Computed values

Compound & Space group & Case & Method & Remark & Result & measured \\
\hline
CaNi$_8$Zn$_{11}$Ge$_4$ & Imm2, no. 44 & - & r²SCAN+rVV10 & - & formation energy -0.22 eV/atom & - \\
Hf$_5$TiC$_6$ & C2/m, no. 12 & (1 3 1) facet & r2SCAN & on (131), with the saddle 0.04 eV below the gas & barrier to splitting gaseous NH3 in r2SCAN 0.00 eV & - \\
HgZn$_2$Be$_3$Te$_6$ & Pmc2$_1$, no. 26 & (1 0 0) facet & r2SCAN & - & surface energy 0.25 J/m2 & - \\
PbSeO$_4$ & C2/c, no. 15 & - & r²SCAN+rVV10 & - & formation energy -1.08 eV/atom & PbSeO4 (orthorhombic): formation enthalpy = -617 kJ/mol \\
CaCdO$_2$ & Fd-3m, no. 227 & - & an optimally tuned hybrid (PBE-based) & - & tuned share of exact exchange at short range 22.9 %; spread of the Wannier function that it's tuned on 1.56 Å² & - \\
AgHg$_2$BS$_4$ & Pmn2$_1$, no. 31 & - & r²SCAN+rVV10 & - & bulk modulus 71 GPa & - \\
AgV$_2$O$_6$ & C2/c, no. 15 & - & r²SCAN+U & - & bulk modulus 52 GPa & - \\
Cu$_3$S$_2$ & R-3m, no. 166 & (0001) facet & PBEsol & - & surface energy 0.24 J/m2 & - \\
KMnW2O8 & C2/c & - & HSE06 & - & calculated band gap 3.40 eV & - \\
Ge3As4O12 & I-43d & - & r2SCAN & - & formation energy -1.48 eV/atom & - \\
NaRhSeS & R3m & (11-20) surface & r²SCAN+rVV10 & - & surface energy 1.15 J/m2 & - \\
La$_2$PbBi & I4$_1$/amd, no. 141 & - & r²SCAN+rVV10 & - & bulk modulus 54 GPa & - \\